compound, space group, case, method, surface energy per unit area [J m⁻²]
orthorhombic HfTiGe2 (hafnium titanium germanide), "Amm2, #38", "(010) facet, 7.6 Å thin film", DFT (PBE), 1.58